Crystal & Case & Method & Remark & Coverage-averaged reaction energy, 0 → this coverage [eV] & Interval-averaged reaction energy (coverage from 3.3/nm² to the current coverage) [eV] \\
\hline
rearranged form of fluorinated hexagonal La2O3(0001), with F, after replacing 5.0 O per nm² by 2 F each & reaction O(surface) + 2 HF(g) → 2 F(surface) + H2O(g), 1.20 nm² cell & RPBE//r²SCAN+rVV10 & not checked against measurements & -1.82 & -2.13 \\